DFT results

Task: estimate the DFT-PBEsol result for ordered Mg₀.₅Zn₀.₅Si₀.₅Ge₀.₅P₂ (No. 82).
Answer: heat of formation -0.29 eV atom⁻¹

Q: What does r2SCAN+rVV10 give for W₂InScO₈ (No. 164)?
A: The heat of formation is -2.46 eV atom⁻¹.

Task: estimate the SevenNet-l3i5 (machine-learned potential) result for RbScGaF7 (Amm2).
Answer: heat of formation -3.22 eV atom⁻¹

Q: What does DFT-r2SCAN give for Au7Cd2Ag (Cm)?
A: The heat of formation is -0.14 eV atom⁻¹.

Task: estimate the DFT-HSE06 result for Ta3MoAs3P (Cm) (remark: doubtful: it includes the strain energy of another functional's geometry).
Answer: heat of formation -0.69 eV atom⁻¹

Task: estimate the SG4 result for Ag₃Pt₂Sc₃ (No. 189) (remark: doubtful: it includes the strain energy of another functional's geometry).
Answer: heat of formation -0.67 eV atom⁻¹

Q: What does r2SCAN+SOC give for ordered Sr₀.₇Ca₀.₃ (No. 12) (remark: doubtful: it includes the strain energy of another functional's geometry)?
A: The heat of formation is 0.01 eV atom⁻¹.

Task: estimate the DFT-r2SCAN result for CuAgZnSnS4 (P21).
Answer: heat of formation -0.50 eV atom⁻¹

Task: estimate the TM result for Sn₅Se₆ (No. 12) (remark: doubtful: it includes the strain energy of another functional's geometry).
Answer: heat of formation -0.43 eV atom⁻¹

Task: estimate the DFT-r2SCAN result for HgCu₂SiS₄ (No. 121).
Answer: heat of formation -0.50 eV atom⁻¹

Task: estimate the DFT-PBEsol result for Ta5Nb2MoC8 (Pm).
Answer: heat of formation -0.24 eV atom⁻¹

Task: estimate the MACE-MPA-0 (machine-learned potential) result for Ga₂Zn₆Ag₃BO₁₂ (No. 23).
Answer: heat of formation -1.46 eV atom⁻¹

Q: What does DFT-PBEsol give for dittmarite-type KH₂NiPO₅?
A: The heat of formation is -1.65 eV atom⁻¹.

Q: What does DFT-PBEsol give for Ni6ZnCdO14 (R3)?
A: The heat of formation is -0.86 eV atom⁻¹.

Task: estimate the SevenNet-0 (machine-learned potential) result for ordered Hf₂.₅Zr₁.₅InBi (No. 44) (remark: doubtful: it relaxed to a cell whose proportions differ from the given one's by over 8%).
Answer: heat of formation -0.16 eV atom⁻¹

Q: What does optB88-vdW give for Ba₅As₂ (No. 15) (remark: doubtful: it includes the strain energy of another functional's geometry)?
A: The heat of formation is -0.79 eV atom⁻¹.